When the gas-phase reaction HfMe(OMe)3 → Hf(OMe)3 + Me is calculated with PBE0-D3(BJ), the R(Hf-C_LG) in the reactant, LG = leaving group is 2.221 Å, the cumulative Wiberg-Mayer bond order of the leaving ligand to the remaining fragment is 0.83, the relaxed bond force constant k_relaxed for the bond that dissociates is 190 N/m, the Bader fragment charge of the leaving ligand before dissociation is -0.58 e and the electronic dissociation energy to frozen fragments is 373 kJ/mol.

When delta-YH2 (at the r2SCAN equilibrium geometry) is calculated with r2SCAN with spin–orbit coupling + Boltzmann transport with a constant mean free path (remark: not checked against measurements), the transverse ordinary magnetoresistance Δρ/ρ0 (three-axis mean, B × mean free path = 100 T·nm) is 0.063 %, the transverse ordinary magnetoresistance Δρ/ρ0 (three-axis mean, B × mean free path = 1000 T·nm) is 5.4 %, the longitudinal Lorentz-force magnetoresistance Δρ/ρ0 (three-axis mean, B × mean free path = 100 T nm) is 0.057 % and the longitudinal Lorentz-force magnetoresistance Δρ/ρ0 (three-axis mean, B × mean free path = 1000 T nm) is 4.7 %.

When the 24 Zn atoms in amorphous indium-zinc oxide (2:1 In:Zn) (pristine structure from quench run 1) is calculated with LAK on r2SCAN geometries (remark: such values missed their lab check; a learned potential made the glass), the overall mean magnitude of the ⁶⁷Zn NMR quadrupolar coupling C_Q is 20.6 MHz, the mean abs(C_Q) of ⁶⁷Zn (18 sites, Zn–O CN = 4) is 21.9 MHz and the mean abs(C_Q) of ⁶⁷Zn (6 sites, Zn–O CN = 5) is 16.6 MHz.

When antipolar o-Hf0.5Zr0.5O2 (Pbca) with 12.5% Sc cation substitution compensated by 3.12% vacancies on the O sublattice (zero external stress, random alloy modelled by one Hf14Zr14Sc4O62 SQS) is calculated with r2SCAN+rVV10 (remark: not checked against measurements), the smallest of the three pseudocubic lattice parameters is 5.024 Å, the intermediate axis length of the pseudocubic unit cell is 5.093 Å and the largest of the three pseudocubic cell lengths is 5.201 Å.

When an O atom (bonded to 1 In and 2 Ga at 1.86 to 2.15 Å) in amorphous indium-gallium oxide (1:1 In:Ga) (pristine structure from quench run 3) is calculated with r2SCAN with semicore states (remark: such values missed their lab check; a learned potential made the glass), the ¹⁷O C_Q is 4.85 MHz.

We ran PBEsol on rutile TiO2 with 1 Hf for Ti in 8 formula units ((110) film at 0% biaxial strain, space group C2/m, the ideal rutile cell's axes a ≤ b) (remark: not checked against measurements; for one orientation of the dopants) and found that its lattice constant a is 4.631 Å, its lattice constant b is 4.631 Å, its c-axis length is 2.977 Å, its volume per formula unit is 31.92 Å^3 and its maximum lattice angle deviation from 90° is 0.7 °.

We ran r2SCAN + harmonic transition-state theory on near-interfacial V_O in an amorphous HfO2/In3GaZn2O8 bilayer, both layers amorphous (5.1 Å into the amorphous HfO2 from interface 1, total charge +2, reaction: H in the O vacancy + H on a nearby anion → the vacancy + H2) (remark: one path at one site in one model; the reactants have a lower arrangement; only H's modes are counted; no tunnelling; not checked against measurements) and found that its KIE (kH/kD) of the forward reaction at 125 °C is 3.6 and its KIE (kH/kD) of the forward reaction at 400 °C is 2.4.

We ran r2SCAN+rVV10 on monoclinic (P21/c) Hf0.5Zr0.5O2 with Ce on 6.25% of the cation sites (clamped to the polar phase's (111) plane at 0% biaxial strain, in its own lowest orientation, one quasi-random Hf15Zr15Ce2O64 cell) (remark: not checked against measurements; the monoclinic phase is strongly distorted) and found that its calculated E_gap (counting any defect levels) is 2.5 eV.

We ran B3LYP-D4/C-PCM with 12 explicit outer waters on aqueous-phase [Ce(C2H3O2)(H2O)7]2+ (tricapped trigonal prismatic, doublet, ligand bound by 2 carboxyl O; ligand, in any protonation state: acetate) and found that its average Ce–O(carboxyl) bond length is 2.592 Å, its mean Ce–O(H2O) bond length is 2.626 Å, its H-bond count with outer waters (solute as donor) is 12 and its number of H-bonds accepted by the solute from the outer waters is 5.

When the reaction O-H* + HfCp(NMe2)3 → O-Hf(C5H5)(NMe2)2* + HNMe2 (HfCp(NMe2)3 = (cyclopentadienyl)tris(dimethylamido)hafnium) at a full inhibitor layer of bis(dimethylamino)dimethylsilane (bound by SiMe2(NMe2)2 + H* → SiC4H12N* + C2H7N; 1.7 per nm²), less one molecule per cell, on a-HfO2 slab with 6.7 surface OH per nm² (cell footprint 1.19 nm²) is calculated with rev-vdW-DF2//r2SCAN+rVV10 (remark: not checked against measurements; from a constrained structure, not a true saddle; one patch of a glass that a learned potential made), the apparent activation energy relative to the separated reactants is -0.65 eV, the activation energy Ea referenced to the adsorbed state is 0.60 eV and the ETS(inhibited) − ETS(uninhibited), each at its best site is 0.75 eV.

We ran RPBE on rescaled r2SCAN geometries on the V_C–H complex in TaC in No. 225 (H coordinated by 6 Ta, vacancy formation energy included, H referenced to H2 gas and removed C to elemental C) (remark: not checked against measurements) and found that its heat of solution without zero-point correction is 0.67 eV and its ZPE-corrected solution energy (ZPE from r2SCAN) is 0.64 eV.

We ran CCSD(T)//ωB97X-D3(BJ) on gaseous BMe(AsH3) (name: (arsine)(methyl)boron) (remark: not checked against measurements; a ground state's spin is unsure; the ion is at best metastable) and found that its adiabatic electron affinity (AEA) is 0.13 eV.

We ran r2SCAN on an O atom (bonded to 4 In; 2.96 Å from the defect) at an O vacancy holding one H (charge +1; as H on metal; the missing O was bonded to 3 In; nearest metals In at 2.1 Å, In at 2.3 Å, In at 2.5 Å, In at 3.1 Å and In at 3.2 Å) in amorphous indium-zinc oxide (5:1 In:Zn) (remark: such values missed their lab check; a learned potential made the glass) and found that its ¹⁷O C_Q is -2.48 MHz and its EFG asymmetry parameter η is 0.44.

When the protonolysis reaction SiHCl3(g) + (CH3)2NNH2(g) → SiCl3NHN(CH3)2(g) + H2(g) is calculated with transition-state theory with Eckart tunneling on ωB97M-V//ωB97X-D3(BJ) (remark: this method missed its lab check on rates), the log10 per-collision reaction probability (HPL, 100 °C) is -25.9, the log10 per-collision reaction probability (HPL, 200 °C) is -22.0, the log10 per-collision reaction probability (HPL, 300 °C) is -19.3 and the log10 per-collision reaction probability (HPL, 400 °C) is -17.3.

When one H2O molecule in amorphous SiO2 (at one cell's bottleneck, in a ring of 11 Si and 11 O atoms, centred 2.18 Å from the nearest atom of the undisturbed glass, closest contact H to O 1.71 Å, at the transition state) is calculated with r2SCAN+rVV10 (remark: a learned potential made the glass; a lower path may be missing; the top is approximate, as no saddle converged), the rigid-host harmonic frequency ω of guest mode 7 (in descending order of frequency) is 240 cm-1 and the rigid-host harmonic frequency ω of guest mode 8 (in descending order of frequency) is 120 cm-1.

We ran scalar-relativistic r2SCAN on the Be–Ca pair (neutral atoms, isolated) (calcium projectile, beryllium target at rest, energies in the laboratory system, classical scattering by the repulsive branch of the lowest state identified) (remark: not checked against measurements) and found that its cross-section for nuclear stopping at an energy of 545 eV is 317 eV Å², its cross-section for nuclear stopping at an energy of 1634 eV is 453 eV Å², its cross-section for nuclear stopping at an energy of 5447 eV is 579 eV Å² and its cross-section for nuclear stopping at an energy of 16341 eV is 625 eV Å².

We ran r2SCAN+rVV10 on monoclinic Hf0.5Zr0.5O2, space group P21/c, doped with lutetium (6.25% of cation sites) and containing 1.56% compensating oxygen vacancies (zero external stress, random alloy modelled by one Hf15Zr15Lu2O63 SQS) and found that its ⟨Z*⟩ of Lu is 3.78 e, its ⟨Z*⟩ of Hf is 5.14 e, its ⟨Z*⟩ of Zr is 5.23 e and its ⟨Z*⟩ of O is -2.59 e.

We ran r2SCAN+rVV10 on an unsupported (0001) nanosheet of 10 cation layers taken from the wurtzite polymorph of AlN (P6_3mc) ((2×2) cell, F⁻(ads) on the + face, H⁺(ads) on the − face, 3 of each per 33 Å²) (remark: not checked against measurements) and found that its Δd_1,2/d_bulk (cation layers counted from the positive-polarization face) is 0.4 %, its Δd_2,3/d_bulk (cation layers counted from the positive-polarization face) is 0.5 %, its Δd_3,4/d_bulk (cation layers counted from the positive-polarization face) is 0.4 %, its Δd_4,5/d_bulk (cation layers counted from the positive-polarization face) is 0.4 %, its Δd_5,6/d_bulk (cation layers counted from the positive-polarization face) is 0.3 % and its Δd_6,7/d_bulk (cation layers counted from the positive-polarization face) is 0.3 %.

When the reaction 2 Ni(acac)2(g) + 1/2 Si2Cl6(g) + 31/2 H2(g) → Ni2Si(s) + 10 C2H4(g) + 3 HCl(g) + 8 H2O(g) (acac: acetylacetonate) is calculated with RPBE//rev-vdW-DF2 (remark: this method missed its lab check, putting depositions too far uphill), the electronic energy of reaction is -1.00 eV, the Gibbs free energy of reaction at 200 °C and 1 bar partial pressure of each gas is -3.57 eV, the Gibbs free energy of reaction at 300 °C and 1 bar partial pressure of each gas is -4.45 eV and the Gibbs free energy of reaction at 400 °C and 1 bar partial pressure of each gas is -5.26 eV.

When interstitial Al in Al5Mo in R-3c is calculated with r2SCAN (remark: this method missed its lab check on diffusion in compounds), the basal-plane migration energy is 0.29 eV and the activation energy for diffusion in the basal plane (formation + migration), stoichiometric crystal at 300 °C is 4.94 eV.

When interstitial Cu in sapphire (Al2O3) (charge +3, spin 1, about S6 symmetry, nucleus: O with 4 Al at 1.91 to 2.12 Å and 1 Cu at 1.92 Å, 1.92 Å from the atom with the most spin, mean of 6 alike) is calculated with HSE06, the smallest-magnitude principal value of the ¹⁷O hyperfine tensor is -3.66 MHz, the ¹⁷O principal hyperfine coupling constant (middle by magnitude) is -3.74 MHz, the principal component of A(¹⁷O) with the largest absolute value is -48.3 MHz and the core-polarisation term of the isotropic ¹⁷O HFCC is 11.7 MHz.

When a Ga atom (bonded to 4 O; 3.04 Å from the defect) at an O vacancy holding two H (charge +2; as one H on metal and a hydroxyl; the missing O was bonded to 4 Ga; nearest metals Ga at 1.8 Å, Ga at 2.0 Å, Ga at 2.2 Å, Ga at 2.2 Å and Ga at 3.3 Å) in amorphous indium-gallium oxide (1:2 In:Ga) is calculated with r2SCAN (remark: such values missed their lab check; a learned potential made the glass), the quadrupole interaction constant C_Q of the ⁷¹Ga nucleus is 11.6 MHz and the EFG asymmetry parameter η is 0.38.

When La incorporated on the Si sublattice in beta-Si3N4 is calculated with DD-RSH-CAM (remark: this charge state isn't settled), the nearest-neighbour distance dNN of La (neighbour: N), charge +2 is 2.32 Å, the distance of the La atom from the lattice site, charge +2 is 2.32 Å, the nearest-neighbour distance dNN of La (neighbour: N), charge +1 is 2.30 Å, the distance of the La atom from the lattice site, charge +1 is 2.20 Å, the nearest-neighbour distance dNN of La (neighbour: N), charge 0 is 2.29 Å and the distance of the La atom from the lattice site, charge 0 is 2.21 Å.

We ran scalar-relativistic LDA on an isolated pair of neutral Ru and Lu atoms (lowest electronic state found, relative to the separate atoms) (remark: not checked against measurements) and found that its E_int at R = 1.4 Å is 20.12 eV, its E_int at R = 1.5 Å is 8.877 eV, its E_int at R = 1.6 Å is 2.168 eV, its E_int at R = 1.8 Å is -3.696 eV and its E_int at R = 2 Å is -5.464 eV.

When a vacant O site in zircon-type HfSiO4 (charge -1, spin 1/2, about Cs symmetry, nucleus: O with 1 Si at 1.69 Å and 2 Hf at 2.09 to 2.23 Å, 3.94 Å from the atom with the most spin, mean of 2 alike) is calculated with HSE06 (remark: this charge is never the stable one; the sign means little, as η is near 1), the ¹⁷O nuclear quadrupole coupling e²Qq/h is 2.85 MHz and the EFG asymmetry parameter η is 0.99.

When Li incorporated on the In sublattice in cubic In2O3 (In position of site symmetry C2, defect charge -2, defect density 1E20/cm³, electron-phonon scattering not included) is calculated with HSE06 (partly with r2SCAN force constants) + T-matrix and Boltzmann transport (remark: the same calculation in r2SCAN missed its lab check on dopants that give free carriers; the defect's scattering is probably a little low; the change in the bonds probably reaches beyond the atoms calculated; rough, as an atom is too loosely held to be harmonic), the average rate of phonon scattering by defects at 0.5 THz is 0.16 ns⁻¹, the average rate of phonon scattering by defects at 1 THz is 2.7 ns⁻¹, the average rate of phonon scattering by defects at 1.5 THz is 16 ns⁻¹, the average rate of phonon scattering by defects at 2 THz is 51 ns⁻¹, the average rate of phonon scattering by defects at 3 THz is 62 ns⁻¹ and the average rate of phonon scattering by defects at 4 THz is 89 ns⁻¹.

When one NO molecule in amorphous hydrogenated silicon nitride (SiN:H) with 20 atomic percent hydrogen (simulation cell Si44N62H26) (lowest-energy interstitial site of one cell, centre 2.8 Å from the nearest pristine host atom, shortest contact with the host N···H 2.39 Å) is calculated with r2SCAN on r2SCAN+rVV10 geometries (remark: not checked against measurements; the glass is a bond-switching model; the search can miss sites where the gas takes an electron or reacts), the solution energy (relative to the free gas, negative if bound) is -0.22 eV.

When silicon-doped R3m InGaZnO4 with a dopant concentration of 3.1×10²¹ cm⁻³ (25% of the gallium sites) (Ga/Zn layer-ordered crystal, periodic neutral dopants, pristine r2SCAN cell, no SOC) is calculated with HSE06 on r2SCAN geometries (remark: this method missed its lab check; the Fermi level is uncertain), the Fermi energy EF above the valence-band maximum (VBM) is 4.739 eV and the absorption-edge blueshift is 1.750 eV.

When the protonolysis reaction SiH2I2(g) + HCl(g) → SiH2ClI(g) + HI(g) is calculated with transition-state theory with Eckart tunneling on CCSD(T)//ωB97X-D3(BJ) (remark: the same calculation in ωB97M-V missed its lab check on rates; its basis overbinds saddles with such heavy atoms, so the barrier is probably too low), the log10 k at 100 °C (high-pressure limit, k in cm³ molecule⁻¹ s⁻¹) is -34.1, the log10 k at 200 °C (high-pressure limit, k in cm³ molecule⁻¹ s⁻¹) is -29.5, the log10 k at 300 °C (high-pressure limit, k in cm³ molecule⁻¹ s⁻¹) is -26.6 and the log10 k at 400 °C (high-pressure limit, k in cm³ molecule⁻¹ s⁻¹) is -24.4.

When the elementary step Al(CH3)Br* + * → AlBr* + CH3* on Mo(110) is calculated with harmonic transition-state theory on optB88-vdW//rev-vdW-DF2 (remark: the same calculation in rev-vdW-DF2 missed its lab check on barriers; a bond is so stretched that an adsorbate may be little more than its pieces; the barrier may be far too high, as the path may not begin at the reactant's lowest pose; no saddle, as the path falls straight to the products), the log10 k_fwd (s⁻¹) at 200 °C is 3.2, the log10 k_fwd (s⁻¹) at 300 °C is 4.7 and the log10 k_fwd (s⁻¹) at 400 °C is 5.7.

When the reaction RhH2F(g) → RhH2(g) + F(g) is calculated with B2GP-PLYP-D3(BJ)//ωB97X-D3(BJ) (remark: not checked against measurements; a species has a lower, rearranged form), the bond dissociation energy at 0 K is 3.61 eV.

We ran ωB97M-V//r2SCAN+rVV10 on the etch step *TiF2 + HF(g) → *TiF2-F + H (on 1 O) (HF splitting its H-F bond; once the site has reacted with 2 HF) on pristine TiO2-terminated (001) facet of SrTiO3 in its tetragonal phase (simulation cell with a 1.21 nm² cross-section parallel to the surface) (remark: not checked against measurements; a barrierless path may exist; a lower path may exist; other bonds change too; the product isn't quite the equation's; the reference surface relaxed to a lower form) and found that its activation energy of the reverse reaction is 1.60 eV.